Simulation summary

crystal & space group & system & theory & result \\
\hline
Ti$_{3}$W$_{2}$C$_{5}$ & P-6m2 & - & WC & mean density of states in a window of roughly ±0.2 eV centred on E$_{F}$ 0.652 states/eV per atom; DOS spin polarization near E$_{F}$ 6.76 %; largest single-site spin moment (m$_{max}$) 0.294 μB \\
BiCa$_{2}$K$_{2}$As & P4mm & +1.5% biaxial strain in the (001) plane & HSE & calculated band gap 1.62 eV \\
Zn$_{2}$PdHf & F-43m & - & PET-OMat-S (machine-learned potential) & arithmetic mean of the Voigt and Reuss shear moduli 26.13 GPa; E$_{VRH}$ 73.32 GPa; c$_{11}$ 136.6 GPa; c$_{12}$ 120.5 GPa; c$_{44}$ 54.45 GPa; Voigt-Reuss-Hill Poisson ratio ν$_{VRH}$ 0.403 \\
Mg4Cd2TeSe5 & P1 & - & r²SCAN & direction-averaged hole mass m$_{h}$ (harmonic mean) 0.592 m_e; maximum phonon frequency at Γ (simulation cell) 290.1 cm-1; mixing enthalpy with respect to Cmc21 Mg$_{2}$CdTe$_{3}$ and Cmc21 Mg$_{2}$CdSe$_{3}$ 9.279 meV per atom \\